Computed values

r²SCAN shifted to the HSE06 gap gives monoclinic TiUNa₂Se₄ (P2/m) a calculated energy difference ΔE (absorption onset minus band gap) of 0.03 eV, a direct absorption edge (α = 10 μm⁻¹) of 1.32 eV, an optical absorption coefficient for vertical transitions at a wavelength of 589 nm of 29 per μm and a η_max of an ideal 0.5 μm thick solar cell (direct transitions only) of 32.0 %. DFT-r2SCAN gives orthorhombic PuCuTlS₃ (Cmcm) an electron effective mass for density of states calculations of 5.8 m₀, a conduction band effective density of states Nc at 300 K of 3.5e+20 cm⁻³, a CB1–CB2 separation within the CBM spin channel of 0.00 eV, an energy of the opposite-spin conduction band minimum above the CBM of 1.25 eV, a mh of 2.9 m₀ and a hole DOS mass mdh of 3.5 m₀.